Simulation summary

tetragonal AuAg2MnS4 (I-42m), (001) in-plane biaxial strain of -0.5%
functional: r²SCAN
lattice constant a: 5.630 Å
lattice constant c: 10.88 Å
density: 5.739 g/cm³
mean distance to the nearest neighbour: 2.308 Å
shortest distance from Mn to its first shell of neighbours: 2.200 Å
longest distance from Mn to its first shell of neighbours: 2.200 Å

trigonal HgCd3S2Te2 (P3m1), pressurized to 6 GPa
functional: GGA-PBEsol
volume: 26.7 Å³ per atom

rhombohedral TiF (R-3m)
functional: LDA
volume: 12.3 Å³ per atom

tetragonal Ni2ZrP2 (I4/mmm), (100) in-plane biaxial strain of +1%
functional: r²SCAN+rVV10
calculated band gap: 0.00 eV

rhombohedral AuBa2As (R-3m)
functional: MS2
remark: doubtful: it includes the strain energy of another functional's geometry
formation energy: -0.86 eV per atom

cubic TaGaO4 (F-43m)
functional: HSE06
volume: 25.0 Å³ per atom

rhombohedral NbLaBa2O6 (R-3), (0001) in-plane biaxial strain of -1.6%
functional: MACE-MPA-0 (machine-learned potential)
energy relative to the unstrained cell: 5.358 meV/atom
mean in-plane stress, positive in tension: -3.162 GPa

tetragonal B2NP (P-4m2)
functional: DD-RSH-CAM
calculated band gap: 2.17 eV